First-principles data

We ran HSE06 ΔSCF on r2SCAN+rVV10 geometries on a surface Hf atom (bonded to 6 O, and to O of the adsorbate; 0.8 Å below the adsorbate-free surface's top heavy atom) beside adsorbed atomic O on bare m-HfO2(-111) surface (surface concentration Γ = 0.76 nm⁻²) (remark: its lab check passed, but had no case like this; less sure for a transition metal in a compound) and found that its core-level Hf 4f7/2 binding-energy shift (relative to the substrate's own line) is -0.07 eV.